crystal; symmetry; system; theory; remark; formation energy from the elements [eV per atom]
Mo2Se6Zr; No. 163; -; r2SCAN+rVV10; doubtful: it includes the strain energy of another functional's geometry; -0.78
Ag3AuAl4S2Te6; P1; -; HSE06; doubtful: it includes the strain energy of another functional's geometry; -0.54
HfSi2Ti2; No. 127; -; HSE06; doubtful: it includes the strain energy of another functional's geometry; -0.80
Au6Sn2Bi; C2/c; -; vdW-DF2; doubtful: it includes the strain energy of another functional's geometry; 0.10
BiIn3Sn; No. 11; -; SevenNet-l3i5 (machine-learned potential); -; 0.00
MgHg2S3; Cmc21; -; r2SCAN; -; -0.68
AlBa2Pt2; No. 166; -; MS0; doubtful: it includes the strain energy of another functional's geometry; -0.82
Ru7Ge2Si5; P4/mmm; -; PET-OMat-S (machine-learned potential); -; -0.50
HfZrSe10; Amm2; -; optB88-vdW; -; -0.71
AlIrMgZr; No. 216; -; LDA; doubtful: it includes the strain energy of another functional's geometry; -0.65
Mg3Y3CuGe2; P-62m; -; r2SCAN; -; -0.66
Ag2GaSiSr; No. 107; -; HSE06; doubtful: it includes the strain energy of another functional's geometry; -0.27
Ni2PtRh5; No. 8; -; r2SCAN; -; 0.00
Bi2La3Te; No. 71; -; PET-OMAD-S (machine-learned potential); -; -1.07
BaMnP2S8; No. 147; -; PBEsol; -; -0.67
RbNaHgF6; P312; -; vdW-DF3-opt1; doubtful: it includes the strain energy of another functional's geometry; -1.81
GePtYb; No. 62; -; TM; doubtful: it includes the strain energy of another functional's geometry; -1.07
ordered W0.5Mo0.5Si; No. 99; -; PBEsol; -; -0.41
CFLaO3; No. 189; -; PBEsol; -; -2.80
ordered Ba0.5Sr1.5CuSi2O7; No. 8; -; HSE06; -; -2.71
Pb3SSn2Te4; No. 160; -; PBEsol; -; -0.36
Br6Tl2Zr; No. 148; 2D slab, 1 layer; LDA; doubtful: it includes the strain energy of another functional's geometry; -1.36
AsS2; P21; -; r2SCAN; doubtful: it includes the strain energy of another functional's geometry; -0.14
Cu4ZnCdSi2S4Se4; P1; -; PBEsol; doubtful: it relaxed to a cell whose proportions differ from the given one's by over 8%; -0.46